Computed values

r2SCAN + harmonic transition-state theory predicts that boron interstitial migration in hexagonal Ti5Si3 in P6_3/mcm (fastest direction: [001], at 1 bar B2H6 and 1 bar H2, dilute limit, compound formation neglected) (remark: not checked against measurements; beyond the dilute limit, so only a formal value) has a log10 P (permeability in atoms/m/s, T = 100 °C) of 4.6, a log10 P (permeability in atoms/m/s, T = 400 °C) of 14.8 and a log10 P (permeability in atoms/m/s, T = 800 °C) of 19.7.
r2SCAN + harmonic transition-state theory predicts that helium interstitial migration in orthorhombic ZrSi2 in Cmcm (along the fastest direction [001], He pressure of 1 bar, assuming a dilute solution and no compound formation) (remark: not checked against measurements; reaching this path from the most stable site may cost more) has a log10 P (permeability in atoms/m/s, T = 100 °C) of -43.1, a log10 P (permeability in atoms/m/s, T = 400 °C) of -16.9 and a log10 P (permeability in atoms/m/s, T = 800 °C) of -4.6.
RPBE + harmonic transition-state theory on rescaled r2SCAN geometries and vibrations predicts that sulfur interstitial migration in orthorhombic TiSi2 in Cmcm (via kick-out of Si by S, along the fastest direction [001], p(S2) = 1 bar, assuming a dilute solution and no compound formation) (remark: not checked against measurements; an unconverged hop may be higher) has a log10 P (permeability in atoms/m/s, T = 100 °C) of -49.9, a log10 P (permeability in atoms/m/s, T = 400 °C) of -19.9 and a log10 P (permeability in atoms/m/s, T = 800 °C) of -5.9.
PBEsol + harmonic transition-state theory on rescaled r2SCAN geometries and vibrations predicts that Cl migration by the interstitial mechanism in Ni3Si in Pm-3m (under 1 bar of Cl2, as if the solution stayed dilute and no compound formed) (remark: not checked against measurements; the small cell strains the interstitial, raising its energy; the small cell strains the saddle, raising its energy; reaching this path from the most stable site may cost more) has a log10 P (permeability in atoms/m/s, T = 100 °C) of -68.4, a log10 P (permeability in atoms/m/s, T = 400 °C) of -30.0 and a log10 P (permeability in atoms/m/s, T = 800 °C) of -12.2.
r2SCAN + harmonic transition-state theory predicts that S migration by the interstitial mechanism in WC in P-6m2 (at rest S takes a site of C and pushes that atom out, in the fastest direction, within the (001) plane, under 1 bar of S2, as if the solution stayed dilute and no compound formed) (remark: not checked against measurements; the small cell strains the saddle, raising its energy; a lower path may have been missed) has a log10 P (permeability in atoms/m/s, T = 100 °C) of -113.0, a log10 P (permeability in atoms/m/s, T = 400 °C) of -54.9 and a log10 P (permeability in atoms/m/s, T = 800 °C) of -28.0.
r2SCAN+rVV10 + harmonic transition-state theory on rescaled r2SCAN geometries and vibrations gives Cl migration by the interstitial mechanism in VN in P-6m2 (at rest Cl takes a site of N and pushes that atom out, in the fastest direction, along [001], under 1 bar of Cl2, as if the solution stayed dilute and no compound formed) (remark: not checked against measurements; the lowest interstitial has a host atom off its site, which may take a high barrier to reach; in the undisturbed crystal it would dissolve less, bind to vacancies much more strongly and perhaps move faster; the small cell strains the interstitial, raising its energy; the small cell strains the saddle, raising its energy; one saddle of the network is mostly a move of host atoms, with an assumed prefactor; a lower path may have been missed) a log10 P (permeability in atoms/m/s, T = 100 °C) of -168.6, a log10 P (permeability in atoms/m/s, T = 400 °C) of -85.6 and a log10 P (permeability in atoms/m/s, T = 800 °C) of -47.0.
r2SCAN+rVV10 + harmonic transition-state theory on rescaled r2SCAN geometries and vibrations gives Cl migration by the interstitial mechanism in Mo2C in Pbcn (in the fastest direction, along [001], under 1 bar each of HCl and H2, as if the solution stayed dilute and no compound formed) (remark: not checked against measurements; the lowest interstitial has a host atom off its site, which may take a high barrier to reach; in the undisturbed crystal it would dissolve less, bind to vacancies more strongly and perhaps move faster; the small cell strains the saddle, raising its energy; one saddle of the network is mostly a move of host atoms, with an assumed prefactor; reaching this path from the most stable site may cost more) a log10 P (permeability in atoms/m/s, T = 100 °C) of -69.2, a log10 P (permeability in atoms/m/s, T = 400 °C) of -31.0 and a log10 P (permeability in atoms/m/s, T = 800 °C) of -13.2.
r2SCAN + harmonic transition-state theory gives phosphorus interstitial migration in orthorhombic MoN in Pnma (parallel to [001], the direction of highest diffusivity, in P2 gas at 1 bar, treated as a dilute solid solution with no compound phases, at equilibrium P replaces one N and pushes it off its site) (remark: not checked against measurements; the defect's cell may have distorted, which slightly raises its energy; the small cell strains the interstitial, raising its energy; the small cell strains the saddle, raising its energy; one saddle of the network is mostly a move of host atoms, with an assumed prefactor; a lower path may have been missed; reaching this path from the most stable site may cost more) a log10 P (permeability in atoms/m/s, T = 100 °C) of -76.0, a log10 P (permeability in atoms/m/s, T = 400 °C) of -34.4 and a log10 P (permeability in atoms/m/s, T = 800 °C) of -15.1.
RPBE + harmonic transition-state theory on rescaled r2SCAN geometries and vibrations predicts that nitrogen interstitial migration in cubic Ni3Al in Pm-3m (p(NH3) = p(H2) = 1 bar, assuming a dilute solution and no compound formation) (remark: not checked against measurements; run without spin, though r2SCAN would give the crystal moments) has a log10 P (permeability in atoms/m/s, T = 100 °C) of -13.0, a log10 P (permeability in atoms/m/s, T = 400 °C) of 3.6 and a log10 P (permeability in atoms/m/s, T = 800 °C) of 11.5.
RPBE + harmonic transition-state theory on rescaled r2SCAN geometries and vibrations gives nitrogen interstitial migration in hexagonal Ti in P6_3/mmc (direction of highest diffusivity, in the (001) plane, exposed to N2 at 1 bar, treated as a dilute solid solution with no compound precipitation) (remark: the same calculation in r2SCAN missed its lab check on diffusivities; beyond the dilute limit, so only a formal value) a log10 P (permeability in atoms/m/s, T = 100 °C) of 33.4, a log10 P (permeability in atoms/m/s, T = 400 °C) of 26.8 and a log10 P (permeability in atoms/m/s, T = 800 °C) of 23.8.
RPBE + harmonic transition-state theory on rescaled r2SCAN geometries and vibrations predicts that chlorine interstitial migration in cubic HfC in Fm-3m (Cl on the C sublattice in equilibrium, displaced C ejected, ambient 1 bar HCl plus 1 bar H2, dilute-limit, compound formation neglected) (remark: not checked against measurements; a lower path may have been missed) has a log10 P (permeability in atoms/m/s, T = 100 °C) of -124.8, a log10 P (permeability in atoms/m/s, T = 400 °C) of -61.7 and a log10 P (permeability in atoms/m/s, T = 800 °C) of -32.3.
RPBE + harmonic transition-state theory on rescaled r2SCAN geometries and vibrations predicts that chlorine interstitial migration in tetragonal TiAl in P4/mmm (fastest direction: [001], at 1 bar HCl and 1 bar H2, dilute limit, compound formation neglected) (remark: not checked against measurements; run without spin, though r2SCAN would give the crystal moments) has a log10 P (permeability in atoms/m/s, T = 100 °C) of -46.8, a log10 P (permeability in atoms/m/s, T = 400 °C) of -18.1 and a log10 P (permeability in atoms/m/s, T = 800 °C) of -4.6.
PBEsol + harmonic transition-state theory on rescaled r2SCAN geometries and vibrations predicts that chlorine interstitial migration in hexagonal MoP in P-6m2 (via kick-out of P by Cl, along the fastest direction [001], p(HCl) = p(H2) = 1 bar, assuming a dilute solution and no compound formation) (remark: not checked against measurements; the small cell strains the saddle, raising its energy; one saddle of the network is mostly a move of host atoms, with an assumed prefactor; reaching this path from the most stable site may cost more) has a log10 P (permeability in atoms/m/s, T = 100 °C) of -114.1, a log10 P (permeability in atoms/m/s, T = 400 °C) of -55.4 and a log10 P (permeability in atoms/m/s, T = 800 °C) of -28.1.
RPBE + harmonic transition-state theory on rescaled r2SCAN geometries and vibrations gives boron interstitial migration in tetragonal Ti2CN in I4_1/amd (direction of maximum diffusivity, lying in (001), in 1 bar B2H6 + 1 bar H2, extrapolated from the dilute limit ignoring compound formation) (remark: not checked against measurements) a log10 P (permeability in atoms/m/s, T = 100 °C) of -31.6, a log10 P (permeability in atoms/m/s, T = 400 °C) of -5.3 and a log10 P (permeability in atoms/m/s, T = 800 °C) of 7.0.
r2SCAN+rVV10 + harmonic transition-state theory on rescaled r2SCAN geometries and vibrations gives chlorine interstitial migration in cubic HfN in Fm-3m (Cl on the N sublattice in equilibrium, displaced N ejected, ambient 1 bar HCl plus 1 bar H2, dilute-limit, compound formation neglected) (remark: not checked against measurements; the small cell strains the interstitial, raising its energy; the small cell strains the saddle, raising its energy) a log10 P (permeability in atoms/m/s, T = 100 °C) of -122.7, a log10 P (permeability in atoms/m/s, T = 400 °C) of -60.5 and a log10 P (permeability in atoms/m/s, T = 800 °C) of -31.5.
r2SCAN + harmonic transition-state theory predicts that nitrogen interstitial migration in trigonal Ta2C in P-3m1 (direction of maximum diffusivity, lying in (001), in 1 bar NH3 + 1 bar H2, extrapolated from the dilute limit ignoring compound formation) (remark: not checked against measurements; one saddle of the network is mostly a move of host atoms, with an assumed prefactor; beyond the dilute limit, so only a formal value) has a log10 P (permeability in atoms/m/s, T = 100 °C) of -3.9, a log10 P (permeability in atoms/m/s, T = 400 °C) of 8.3 and a log10 P (permeability in atoms/m/s, T = 800 °C) of 14.1.
RPBE + harmonic transition-state theory on rescaled r2SCAN geometries and vibrations predicts that fluorine interstitial migration in cubic V in Im-3m (P_F2 = 1 bar, hypothetical dilute solution with compound formation suppressed) (remark: not checked against measurements; run without spin, though r2SCAN would give the crystal moments; beyond the dilute limit, so only a formal value) has a log10 P (permeability in atoms/m/s, T = 100 °C) of 31.7, a log10 P (permeability in atoms/m/s, T = 400 °C) of 25.5 and a log10 P (permeability in atoms/m/s, T = 800 °C) of 22.7.